Simulation summary

Nb7Co6 (space group R-3m), at p = 12 GPa
functional: DFT-r2SCAN
a: 4.871 Å
c: 25.45 Å
density: 9.563 g cm⁻³
average nearest-neighbour interatomic distance: 2.486 Å
shortest center-to-vertex distance in the Nb coordination polyhedron: 2.459 Å
longest center-to-vertex distance in the Nb coordination polyhedron: 3.091 Å

ordered EuRhAl4Si0.5Ge1.5 (space group I4mm)
functional: DFT-PBEsol
a: 5.900 Å
c: 16.58 Å
density: 5.589 g cm⁻³
average nearest-neighbour interatomic distance: 2.560 Å
shortest center-to-vertex distance in the Si coordination polyhedron: 2.384 Å
longest center-to-vertex distance in the Si coordination polyhedron: 2.582 Å